DFT results

Ca2AgZnF8 (space group P-1) by r²SCAN => elastic constant C24 -16.4 GPa, elastic constant C25 1.6 GPa, elastic constant C26 -8.0 GPa, elastic constant C34 -12.2 GPa, elastic constant C35 -1.8 GPa, elastic constant C36 -4.2 GPa
palladium ditelluride (PdTe2) (space group C2/m) by r2SCAN+rVV10 => elastic constant C46 3.5 GPa
Nd3Pt4 (space group R-3) by r²SCAN => elastic constant C15 -4.4 GPa
WRh2Cu (space group I4/mmm) by r²SCAN => elastic constant C11 359 GPa, elastic constant C12 224 GPa, elastic constant C13 240 GPa, elastic constant C33 402 GPa, elastic constant C44 148 GPa, elastic constant C66 183 GPa